Computed values

Pb2NbW2O8 in Pmmm
functional: r2SCAN
density: 9.08 g/cm³
energy above competing phases: 245 meV/atom
cohesive energy: 5.77 eV/atom
states at Fermi level: 0.26 per eV per atom